Simulation summary

Hf$_{3}$Si$_{2}$(111) (P4/mbm) on top of YPtSb(110) (F-43m) by r2SCAN+rVV10 (remark: this method failed a lab check: work of separation) => work of separation 2.49 J/m²
I-42d AgInS2(110) on Pnma CaZrO3(100) by r2SCAN+rVV10 with HSE06 band edges => valence offset (film less substrate) 1.90 eV, conduction offset (film less substrate) -2.28 eV
Ia-3 Y2O3(110) on F-43m BP(110) by r2SCAN+rVV10 => work of separation 1.04 J/m², shortest distance across 1.44 Å, interface dipole -2.46 eV
P-3m1 Ta2C(10-10) on Pbcn BiVO4(010) by r2SCAN+rVV10 => shortest distance across 1.95 Å, interface dipole -1.12 eV
Cu$_{2}$SnTe$_{3}$(010) (Imm2) on top of Ca$_{2}$Ta$_{2}$O$_{7}$(110) (Fd-3m) by r2SCAN+rVV10 (remark: this method failed a lab check: work of separation) => work of separation 0.311 J/m²
Sr$_{3}$P$_{4}$(010) (Fdd2)/AlP(110) (F-43m) by r2SCAN+rVV10 with HSE06 band edges => valence offset (film less substrate) 1.04 eV, conduction offset (film less substrate) 0.276 eV
WP$_{2}$(021) (Cmc2$_{1}$) on top of MgPSe$_{3}$(0001) (R-3) by r2SCAN+rVV10 => shortest distance across 3.35 Å, interface dipole 0.276 eV
Nb(100) (Im-3m) on top of BeSe(100) (F-43m) by r2SCAN+rVV10 => shortest distance across 2.53 Å, interface dipole -0.119 eV